{"formula": "amorphous InGaZnO4", "case": "Zn atom (bonded to 4 O at 1.92 to 2.12 Å), no defects, quench #4", "xc": "r2SCAN with semicore states", "remark": "such values missed their lab check; a learned potential made the glass", "⁶⁷Zn NMR quadrupolar coupling parameter C_Q [MHz]": 27.9}